First-principles data

MnCsP (space group P4/nmm) (in the ferromagnetic phase) was studied in MS2, where its net magnetic moment μ equals 0.66 μB/atom.
Fe2Pt3Co3 (space group P4mm) (+2.4% biaxial strain in the (001) plane, other dimensions held) was studied in PBEsol, where its net magnetic moment μ equals 1.49 μB/atom.
Within PBEsol, IrFe (space group R-3m) (under biaxial strain of +1.5% in the (0001) plane) is found to have a net magnetic moment μ of 0.00 μB/atom.
ZnMn2Te4 (space group Fd-3m) (-0.8% biaxial strain in the (110) plane) was studied in PBE, where its net magnetic moment μ equals 1.12 μB/atom.
CuCo2 (space group I4/mmm) was studied in r2SCAN, where its net magnetic moment μ equals 1.18 μB/atom.
AlRuLa2O6 (space group I4/m) (under biaxial strain of -0.5% in the (001) plane) was studied in PBEsol, where its net magnetic moment μ equals 0.10 μB/atom.
TaTiBa2O6 (space group P4/mmm) was studied in RPBE, where its net magnetic moment μ equals 0.04 μB/atom.
SnVS2Se2 (space group P3m1) (under biaxial strain of +2% in the (0001) plane) was studied in PBE+D3(BJ), where its net magnetic moment μ equals 0.17 μB/atom.
Within PBEsol, perovskite VSrO3 (under biaxial strain of +1.2% in the (110) plane) is found to have a net magnetic moment μ of 0.00 μB/atom.
Within optB88-vdW, CrNbWN3 (space group Imm2) is found to have a net magnetic moment μ of 0.46 μB/atom.
Cr2O3 (space group R-3c) was studied in r2SCAN0, where its net magnetic moment μ equals 0.00 μB/atom.
Within PBE, AgGdS2 (space group R3m) (-3.6% biaxial (0001) strain at constant perpendicular cell length) is found to have a net magnetic moment μ of 1.75 μB/atom.
A sheet of MnPS3 (on the lattice of MnPSe3) was studied in LDA, where its net magnetic moment μ equals 0.99 μB/atom.
Within r2SCAN, Mn2HfSr3O9 (space group P4mm) (-2.25% biaxial (001) strain at constant perpendicular cell length) is found to have a net magnetic moment μ of 0.00 μB/atom.
manganese monoselenide (MnSe) (space group P63/mmc) (+1% uniaxial strain parallel to [0001]) was studied in PBEsol, where its net magnetic moment μ equals 0.00 μB/atom.
Within PBEsol, Fe5Co4Pd (space group P4/mmm) is found to have a net magnetic moment μ of 2.09 μB/atom.
ilmenite-type manganese metastannate (space group R-3) (under biaxial strain of +3% in the (0001) plane) was studied in SCAN, where its net magnetic moment μ equals 0.00 μB/atom.
Within LDA, NiAs-type chromium(II) telluride (under biaxial strain of +1.2% in the (11-20) plane) is found to have a net magnetic moment μ of 1.81 μB/atom. In the lab, unstrained CrTe (P63/mmc) shows a saturation moment per atom of 1.2 μB.
Within PBEsol, NiPd2Co (space group P3m1) is found to have a net magnetic moment μ of 0.80 μB/atom.
NiCoPt2 (space group Cmmm) (+2% biaxial strain in the (010) plane, other dimensions held) was studied in vdW-DF-cx, where its net magnetic moment μ equals 0.83 μB/atom.
AlCuCoRu (space group F-43m) was studied in PBEsol, where its net magnetic moment μ equals 0.36 μB/atom.
Within PBEsol, RuCr2Pd (space group P4/mmm) is found to have a net magnetic moment μ of 0.00 μB/atom.
Within SCAN, SnEuN2 (space group P3m1) is found to have a net magnetic moment μ of 1.66 μB/atom.
monocalcium ferrite (CaFe2O4) (space group Cmcm) (-2% uniaxial strain parallel to [001]) was studied in PBEsol, where its net magnetic moment μ equals 0.96 μB/atom.
monoclinic Cr3Se4 (space group C2/m) was studied in LDA, where its net magnetic moment μ equals 1.39 μB/atom.
CrGaP (space group P-62m) was studied in RPBE, where its net magnetic moment μ equals 0.22 μB/atom.
Within PBE+U, VMgF5 (space group C2/c) is found to have a net magnetic moment μ of 0.29 μB/atom.
FeCdMg2O4 (space group P4/mmm) (at 2.5 gigapascals) was studied in PBEsol, where its net magnetic moment μ equals 0.37 μB/atom.
Ti2MoHfO8 (space group C222) was studied in PBEsol, where its net magnetic moment μ equals 0.16 μB/atom.
MnC2O6 (space group P21/c) (in the ferromagnetic phase) was studied in revTPSS, where its net magnetic moment μ equals 0.33 μB/atom.
Within PBE+D3(BJ), V2Se3Te (space group Pmn21) is found to have a net magnetic moment μ of 0.28 μB/atom.
chromium orthoniobate (CrNbO4) (space group I-4m2) was studied in r2SCAN, where its net magnetic moment μ equals 0.50 μB/atom.